DFT results

We ran rev-vdW-DF2 on solid Cr(C5H5)(allyl)(CO)2 (molecular crystal, space group P21/c, 8 formula units per primitive cell, an ordered model of a disordered crystal) (remark: this method missed its lab check on differences between like compounds; this functional's sublimation energies depend on the pseudopotentials) and found that its static sublimation energy (no vibrations) is 94.6 kJ/mol, its sublimation enthalpy at 298 K is 88.7 kJ/mol, its energy to separate the crystal into unrelaxed molecules is 96.8 kJ/mol and its energy change of a free molecule on relaxing from its shape in the crystal is -2.2 kJ/mol.
We ran transition-state theory on HSE06-D3(BJ)//r²SCAN+rVV10 with a ωB97M-V cluster correction on the reaction Ge-O-H* + InMe3 → Ge-O-InMe2* + CH4 (next cycle's ligand exchange; following O-H* + GeCl4 → O-GeCl3* + HCl and then O-GeCl3* + H2O → O-GeCl2(OH)* + HCl and then O-GeCl2(OH)* + H2O → O-GeCl(OH)2* + HCl and then O-GeCl(OH)2* + H2O → O-Ge(OH)3* + HCl; the grafted Ge is bonded to one O of the surface) on α-cristobalite SiO2(101) with 4.9 single silanols per nm² (1.63 nm² cell) (remark: r2SCAN+rVV10 missed its lab check on barriers) and found that its log10 of the rate constant of crossing the barrier in s⁻¹ (from the adsorbed state, 300 °C) is 6.2 and its log10 of the rate constant of crossing the barrier in s⁻¹ (from the adsorbed state, 400 °C) is 7.1.
We ran r²SCAN on r²SCAN+rVV10 geometries on the reaction Si-C + H2 → Si-H + H-C of one molecule with one Si-C bond in hydrogenated a-SiCN containing 21 atom % H (Si46N32C26H28 supercell) (at one 2.03 Å bond picked for a low transition state, with the attacked Si bonded to 2 N and 2 C, and the leaving C to 4 Si at angles of 112°, 121° and 131° to the bond) (remark: the same calculation in r2SCAN+rVV10 missed its lab check on reaction energies; the glass is a bond-switching model; this glass's gap and easiest reactions may be those of defects) and found that its reaction energy (from the free gas and the empty glass, negative if favourable) is -0.35 eV.
When MoCl5 adsorbate on the clean (111) surface of platinum (coverage 0.94 per nm², intact) is calculated with r²SCAN+rVV10 (remark: this method missed its lab check), the adsorption energy (negative if bound) is -3.28 eV.
We ran RPBE ΔSCF on r²SCAN+rVV10 geometries on a C atom (bonded to N and 3 C; one of 2 alike) of intact adsorbed Mo(NtBu)2(NMe2)2 on bare Cu(111) (coverage 0.67 per nm²) (remark: its lab check passed, but had no case like this) and found that its core-level C 1s binding energy (from the Fermi level, calibrated to one measured line) is 286.23 eV.
We ran r2SCAN on Sc_Si at the Si core of the Lomer edge dislocation in silicon carbide in F-43m (Burgers vector 1/2⟨110⟩, line along ⟨110⟩, glide plane (001), core structure: 5/7 ring, one defect per 12.3 Å of line) (remark: not checked against measurements; the crystal between the cell's cores is strongly sheared) and found that its transition level above the bulk valence band (0/-1, in the bulk) is 0.31 eV.
When the reaction Si-O + H2 → Si-H + H-O of one molecule with one Si-O bond in Al2SiO5 (amorphous) (at one 1.61 Å bond picked as typical, with the attacked Si bonded to 4 O, and the leaving O to 2 Si at an angle of 144° to the bond) is calculated with rev-vdW-DF2 on r²SCAN+rVV10 geometries (remark: barely checked against measurements; a learned potential made the glass; other bonds change too; probably about 0.2 eV too low, to judge by coupled cluster on molecules; the search is unsure in glasses with a metal), the transition-state energy (relative to the free gas and the empty glass) is 2.54 eV and the activation barrier (from the molecule's lowest state beside the bond) is 2.65 eV.
When a Cr(i) center in monoclinic arsenic selenide in P2_1/c is calculated with r²SCAN+rVV10 (remark: a lower state may be missing), the unpaired electrons (charge +3) is 3, the unpaired electrons (charge +2) is 4, the unpaired electrons (charge -1) is 3, the unpaired electrons (charge -2) is 4, the unpaired electrons (charge -3) is 3 and the local moment on the Cr atom (charge +3, in its PAW sphere) is 2.91 μB.
We ran r²SCAN on r²SCAN+rVV10 geometries on an O atom (in C4H10O3P; bonded to P; accepting 2 H bonds from O) of reacted BuPO3H2 (split into C4H10O3P (on Hf) and H (on O)) on amorphous HfO2 with 6.7 OH groups/nm² (coverage 0.42 per nm²) (remark: one small patch, and a learned potential made the glass; other products may be lower) and found that its Bader charge of O (ground state) is -1.50 e, its Bader charge of O (with the core hole, counting its charge) is -0.85 e and its adsorbate's gain of Bader electrons with the core hole (which overstates the charge transfer) is 0.19.
When one impact of a neutral 50 eV Ar atom on OH/NH-terminated β-Si3N4(0001) (6.0 and 6.0 nm⁻², respectively) (incident along the normal, on a line that passes 1.51 Å from H 1.1 Å above the top and 0.44 Å from H 0.5 Å above the top, slab at 0 K, depths below the host's highest atom, negative above it) is calculated with r²SCAN molecular dynamics (remark: one trajectory, not a mean), the depth of the projectile (at 0.8 fs) is -3.66 Å, the depth of the projectile (at 5 fs) is -3.01 Å, the depth of the projectile (at 9.2 fs) is -2.36 Å, the depth of the projectile (at 13.4 fs) is -1.73 Å, the depth of the projectile (at 18.4 fs) is -1.07 Å and the depth of the projectile (at 24.9 fs) is -0.47 Å.
When the etch step (*Ge)(*GeH)2GeBr + Br2(g) → (*Ge)(*GeH)GeBr2 + *GeHBr (Br2 breaking the Ge-Ge chain bond) on Ge(110), with one H on each top Ge atom (1.36 nm² cell) is calculated with r²SCAN+rVV10 (remark: not checked against measurements), the reaction energy (from the separated reactants to the product, at the best site found) is -0.33 eV.
When the (Mg(Al) + F(O)) complex in theta-aluminum oxide (charge +1, spin 1/2, on the O site with 3 Al at a mean 1.83 Å and the Al site with 6 O at a mean 1.93 Å, about C1 symmetry, nucleus: O with 3 Al at 1.76 to 1.89 Å, 2.95 Å from the atom with the most spin) is calculated with HSE06 (remark: HSE06, which gave the structure, may spread the hole too far), the principal ¹⁷O hyperfine value (smallest in size) is 0.51 MHz, the principal ¹⁷O hyperfine value (middle in size) is 0.58 MHz, the principal ¹⁷O hyperfine value (largest in size) is -19.4 MHz and the core-polarization part of the isotropic ¹⁷O hyperfine coupling is 5.31 MHz.
When the reaction Et* → CH2=CH2* + H* (ligand's decomposition on a metal; following C2H6 → Et* + H) on bare Rh(111) (0.99 nm² cell) is calculated with r²SCAN+rVV10 (remark: r2SCAN+rVV10's magnetism here may be an artefact), the C-H distance at the transition state (a bond that the reaction breaks) is 1.53 Å and the lower bound on the transition state's imaginary frequency is 918 cm-1.
When a C atom (in CH3AlCl; bonded to 3 H and Al) of reacted AlMe2Cl (split into CH3AlCl (on Ga and N) and CH3 (on Ga)) on clean GaN(10-10) (coverage 1.01 per nm²) is calculated with PBEsol ΔSCF on r²SCAN+rVV10 geometries (remark: not checked against measurements; other products may be lower), the core-level C 1s binding-energy shift (relative to C bonded to 3 H and Al in gaseous AlMe2Cl) is -1.47 eV.
We ran r²SCAN with a full core hole on an O atom (neighbours Ga at 1.92 Å (which has 4 O), Zn at 2.16 Å (4 O), In at 2.16 Å (6 O), In at 2.23 Å (5 O); 1.53 Å from the defect) at an O vacancy (charge +2; the missing O was bonded to 1 In and 2 Ga; nearest metals Ga at 2.0 Å, In at 2.1 Å, In at 2.8 Å, Ga at 3.0 Å and Ga at 3.1 Å) in amorphous InGaZnO4 cooled from the melt at 270 K/ps (remark: such values missed their lab check; a learned potential made the glass) and found that its shift of the onset of the O K-edge absorption (relative to the same atom without the defect) is 0.13 eV and its shift of the centroid of the O K-edge absorption (relative to the same atom without the defect) is -0.40 eV.
We ran RPBE//r²SCAN+rVV10 on the etch step *Ta + *Cl → TaCl(g) (the Ta is an adatom, and takes Cl from the terrace) on Ta(110) with 0.8×10¹⁴ Cl/cm² on its terrace (1.23 nm² cell) (remark: not checked against measurements; a higher saddle may lie on the way) and found that its activation barrier is 0.60 eV and its reverse barrier (from the adsorbed products) is 0.32 eV.
When the reaction Ir(cod)(Cp)* → Ir(cod)* + (Cp)* on Ir(111) precovered with 1.2 (Cp) per nm² (1.61 nm² cell, cod: 1,5-cyclooctadiene) is calculated with r²SCAN+rVV10//rev-vdW-DF2 (remark: the same calculation in rev-vdW-DF2 missed its lab check on clean surfaces' barriers; any barrier to entering the layer is left out; DFT didn't follow the whole path), the energy of the transition state relative to the gas-phase reactant is -0.17 eV.
We ran r2SCAN on an O atom (bonded to 3 In and 1 Zn; 3.76 Å from the defect) at an O vacancy with one H 3.4 Å away (charge -1; as H on metal; the missing O was bonded to 3 In and 1 Zn; the metals nearest to the vacant site are Zn at 1.6 Å, In at 1.9 Å, In at 1.9 Å, In at 2.8 Å and In at 3.4 Å) in a-InZnO (In:Zn = 1:1) (remark: not checked against measurements; a learned potential made the glass; it may ionize in a larger cell; metals trap two of the electrons, and in HSE06 such forms are almost never as stable as charge +1; without the cell's charged background, about 0.2 eV higher per unit of positive charge; with the core hole its sign may differ) and found that its initial-state O 1s binding-energy shift (relative to its element's mean in the defect-free film) is 0.49 eV and its initial-state O 1s binding-energy shift (relative to the same atom without the defect) is 0.17 eV.
When the band of the Si-O stretch of OH bonded to Si (mixed with the bend of OH bonded to Si; motion of the slab's own bonds; the higher in wavenumber of 2 such; one mode per cell) at the reacting site before the step O-H* + Hf(NMe2)4 → O-Hf(NMe2)3* + HNMe2 on Si0.5Ge0.5(100), with OH on each dimer's Si and H on its Ge, on alternate sides of the row (1.2 nm² cell) is calculated with PBEsol (remark: not checked against measurements; one random arrangement of the alloy), the infrared intensity (per cell, field normal to the surface) is 0.0 km/mol.
We ran HISS on B on Si's site near the interface of nitrided SiO2 on the polar faces of 4H-SiC (3.7 Å into the 4H-SiC from interface 1, the Si face, (0001), of 4H-SiC against nitrided SiO2) (remark: one site in one model; shallow levels aren't counted) and found that its stable charge with the Fermi level at the VBM of 4H-SiC is 0.00 e and its stable charge with the Fermi level at the CBM of 4H-SiC is -1 e.
When a gain peak (mostly the C-H stretch of CH3 bonded to N; the highest in wavenumber of 3 such) in the infrared difference spectrum (after less before, reacting groups only, field normal to the surface, 20 cm-1 line width) of the step SiMe3(NMe2) → SiMe3* + NMe2* on bare MgO(100) (1.4 nm² cell) is calculated with r²SCAN+rVV10 (remark: not checked against measurements; the product may have lower forms), the infrared intensity gained (per cell, as that of one line of the same height) is 5.4 km/mol.
When a polar Pca2_1 Hf0.5Zr0.5O2(001) slab between the Ti faces of two TiN(111) electrodes shorted together (8 cation planes thick, ordered alloy, rock-salt TiN strained to fit the film, abrupt single-domain model, polarization counted from cubic fluorite, with W in place of the metal of the electrode's first plane at its top interface, polarized toward the top interface) is calculated with RPBE on r²SCAN+rVV10 geometries (remark: not checked against measurements; the reference film became distorted at an interface), the shift of the top interface's electron barrier from the unmodified interface's is 1.12 eV.
When a free-standing (0001) slab, 3.11 nm thick, of Pt2Al3 in P-3m1 (30 atomic layers, both faces Al-terminated and cut 0.97 Å above the next Pt layer) is calculated with PBEsol + non-self-consistent spin-orbit coupling on rescaled r²SCAN geometries, the density of states at the Fermi level is 0.202 states/(eV atom).
When the reaction Hf(HCOO)* + F* + HCOOH(g) → Hf(HCOO)2* + HF(g) at a top Hf atom (originally bonded to 6 F) on a-HfOF2 (1.39 nm² cell) is calculated with RPBE//r²SCAN+rVV10 (remark: not checked against measurements; a state may be metastable; one site of one small amorphous model), the reaction energy of the ligand's uptake is 0.35 eV.
We ran rev-vdW-DF2 on an adjacent Mn-on-W and O-on-Se substitution pair in suspended monolayer 2H-WSe2 (remark: its spin or shape changed in this method; such values missed their lab check) and found that its transition level above valence band (+1/0) is 0.23 eV, its transition level below conduction band (+1/0) is 1.37 eV, its transition level relative to the vacuum level (+1/0) is -5.09 eV, its transition level above valence band (0/-1) is 1.29 eV, its transition level below conduction band (0/-1) is 0.30 eV and its transition level relative to the vacuum level (0/-1) is -4.02 eV.
When P(CH3)2* → PCH3* + CH3* on the Al/Cu-terminated θ-CuAl2(101) surface is calculated with rev-vdW-DF2 (remark: the surface itself rearranges), the P-C distance in the transition state (breaking bond) is 2.45 Å, the magnitude of the transition state's imaginary frequency (rigid slab) is 248 cm-1, the net Bader charge on the adsorbate in the transition state is -0.97 e and the zero-point correction to the forward barrier is -0.06 eV.
When the aqueous cleavage of the Si-H bond of Si-H on the dimer of a nine-atom cage cut from Si(100) and capped with H (a cluster model of silicon) by F⁻ with NH4⁺ (3 further explicit waters, etchant at 1 mol/L, its parts already together, an alternative to the lowest path found, direct path with no adduct) is calculated with r²SCAN-D4/SMD//B3LYP-D4 (remark: this method missed its lab check), the Gibbs energy barrier at 25 °C (largest rise from the reactants or any minimum reached first) is 111.0 kJ/mol.
When the (N(O) + N(O)) complex in HZO in Pc (polar orthorhombic phase, Hf and Zr in alternate (001) planes, charge +3, spin 1/2, on the O site with 2 Hf and 1 Zr at a mean 2.11 Å and the O site with 2 Hf and 2 Zr at a mean 2.19 Å, about C1 symmetry, nucleus: N with 1 N at 1.17 Å, 2 Hf at 2.26 to 2.70 Å and 1 Zr at 2.42 Å, part of the defect and with the most spin) is calculated with HSE06, the isotropic ¹⁴N hyperfine coupling a is 9.32 MHz, the axial ¹⁴N hyperfine coupling b (A∥ = a + 2b) is 25.1 MHz, the quadrupole coupling eQVzz/h of ¹⁴N is 3.67 MHz, the field-gradient asymmetry η is 0.38, the net spin on the atom (in its Voronoi cell) is 0.465 electrons and the net s spin on the atom (in its PAW sphere) is 0.009 electrons.
We ran HSE06 on a Rh(In) center in bixbyite indium(III) oxide (charge +1, spin 1/2, on the In site with 6 O at a mean 2.18 Å, about Ci symmetry) and found that its net spin on all the In atoms is 0.01 electrons, its net spin on all the O atoms is 0.22 electrons and its net spin on all the Rh atoms is 0.77 electrons.
We ran LDA on polar orthorhombic (Pca21) ZrO2 with V on 6.25% of the cation sites and N on 3.12% of the anion sites (stress-free, one quasi-random Zr30V2O62N2 cell, single domain, axis 1 the long one and 3 along the polarization as counted from fluorite) (remark: not checked against measurements) and found that its piezoelectric constant e31 is -2.82 C/m², its piezoelectric constant e32 is -2.72 C/m², its piezoelectric constant e15 is -0.60 C/m² and its piezoelectric constant e24 is 0.59 C/m².
When a vacancy of Ge in rutile GeO2 in P42/mnm (net spin 1 μB at charge -1 and 2 μB at charge -2, in a metastable form at charge -1) is calculated with DD-r²SCAN (remark: may be a broken-symmetry spin state), the mass-weighted displacement ΔQ between the charge states (-1/-2) is 2.20 amu^½ Å and the largest displacement of an atom between the charge states (-1/-2) is 0.17 Å.
We ran RPBE + harmonic transition-state theory on rescaled rev-vdW-DF2 geometries and vibrations on outward diffusion of N at the Si-terminated C49-TiSi2(021) surface (axes a < c < b, the most weakly bound atom of an adsorbed layer of 4.9 N atoms/nm² (4 per cell), with the others left on the surface, from its most stable site 2.37 to 4.73 Å deep to that up to 2.37 Å deep) (remark: not checked against measurements; the real surface would probably be partly covered by its own adatoms; a lower minimum on the inner side makes the barrier from there higher) and found that its log10 of the rate constant in s⁻¹ (200 °C) is -0.6, its log10 of the rate constant in s⁻¹ (300 °C) is 1.8 and its log10 of the rate constant in s⁻¹ (400 °C) is 3.5.